DFT results

Formula & System & Method & Remark & Result \\
\hline
O-terminated TiN(111) (1 ML of O on the sites of the next N layer, with H on one third of the O atoms) & Cl atom (in Cl3Ti; bonded to Ti; one of 3 alike) of the adsorbed product of the step O-H* + TiCl4 → O-TiCl3* + HCl, coverage 1.08 per nm² & PBEsol ΔSCF on r2SCAN+rVV10 geometries & its lab check passed, but had no case like this; an idealized termination; the product may have lower forms & Cl 2p3/2 core-level binding energy (CLBE, Fermi-level reference, aligned to one measured peak) 197.95 eV \\
amorphous SiO2 with 4.1 OH groups/nm² & Cl atom (in ClOP; bonded to P) of the adsorbed product of the step O-H* + O-POCl2* → (O)2POCl* + HCl (earlier: POCl3 binds at O-H and loses Cl as HCl), coverage 0.69 per nm² & r2SCAN ΔSCF on r2SCAN+rVV10 geometries & its lab check passed, but had no case like this; one small patch, and a learned potential made the glass; the surface is metastable, as it has a lower form; the product may have lower forms & E_B(Cl 2p3/2) (adsorbate-free surface E_vac = 0, calibrated to one experimental line) 206.63 eV \\
hydroxylated monoclinic HfO2(-111), with 2.3 terminal OH and 2.3 bridging OH per nm² & Cl atom (in Cl2OV; bonded to V, and to Hf of the surface) of the adsorbed product of the step O-H* + VOCl3 → O-VOCl2* + HCl, coverage 0.76 per nm² & HSE06 ΔSCF on r2SCAN+rVV10 geometries & its lab check passed, but had no case like this; the product may have lower forms & E_B(Cl 2p3/2) (adsorbate-free surface E_vac = 0, calibrated to one experimental line) 203.88 eV \\